Task: estimate the PBEsol+DMFT result for InCo$_2$AsP [Fmm2, No. 42] (fixed MgCo$_2$AsP cell).
Answer: largest lasting moment of a d shell in the paramagnet 0.186 μB, largest instantaneous moment of a d shell 1.367 μB and mass enhancement of the quasiparticles 1.339

Q: What does PBEsol+DMFT give for LaCuO3 [R-3c] (+1% biaxial strain in the (0001) plane)?
A: The largest lasting moment of a d shell in the paramagnet is 0.113 μB, the largest instantaneous moment of a d shell is 0.939 μB and the mass enhancement of the quasiparticles is 1.323.

Task: estimate the PBEsol+DMFT result for MnCo2Pt8 [C2/m].
Answer: largest lasting moment of a d shell in the paramagnet 3.810 μB and largest instantaneous moment of a d shell 3.936 μB

Q: What does PBEsol+DMFT give for CuAsSe$_4$ [I4$_1$md, No. 109]?
A: The largest lasting moment of a d shell in the paramagnet is 0.013 μB, the largest instantaneous moment of a d shell is 0.529 μB and the mass enhancement of the quasiparticles is 1.004.

Q: What does PBEsol+DMFT give for PdNi$_6$ [C2/m, No. 12]?
A: The largest lasting moment of a d shell in the paramagnet is 0.418 μB, the largest instantaneous moment of a d shell is 1.048 μB and the mass enhancement of the quasiparticles is 2.475.

Task: estimate the PBEsol+DMFT result for cubic perovskite SrNbO$_3$ (P = 10 GPa).
Answer: largest lasting moment of a d shell in the paramagnet 0.147 μB, largest instantaneous moment of a d shell 1.489 μB and mass enhancement of the quasiparticles 1.185

Task: estimate the PBEsol+DMFT result for Pt$_3$NiSe$_8$ [R$\bar{3}$m, No. 166].
Answer: largest lasting moment of a d shell in the paramagnet 0.104 μB, largest instantaneous moment of a d shell 1.101 μB and mass enhancement of the quasiparticles 1.076

Q: What does PBEsol+DMFT give for Pd$_5$Sn [C2/m, No. 12] (fixed Au$_5$Sn cell)?
A: The largest lasting moment of a d shell in the paramagnet is 0.036 μB, the largest instantaneous moment of a d shell is 0.669 μB and the mass enhancement of the quasiparticles is 1.083.

Q: What does PBEsol+DMFT give for FePt2Ni [P4/mmm] (-1.5% biaxial strain in the (001) plane)?
A: The largest lasting moment of a d shell in the paramagnet is 2.803 μB and the largest instantaneous moment of a d shell is 2.973 μB.

Q: What does PBEsol+DMFT give for 1T-VSe2 [P-3m1] (at 1 GPa)?
A: The largest lasting moment of a d shell in the paramagnet is 0.621 μB, the largest instantaneous moment of a d shell is 1.940 μB and the mass enhancement of the quasiparticles is 1.610.

Task: estimate the PBEsol+DMFT result for YPd$_2$Bi [P4/mmm, No. 123] (P4/mmm ordered phase, 67% dissimilar pairs).
Answer: largest lasting moment of a d shell in the paramagnet 0.012 μB, largest instantaneous moment of a d shell 0.688 μB and mass enhancement of the quasiparticles 1.013

Q: What does PBEsol+DMFT give for LiLuNiGe [F$\bar{4}$3m, No. 216]?
A: The largest lasting moment of a d shell in the paramagnet is 0.032 μB and the largest instantaneous moment of a d shell is 0.987 μB.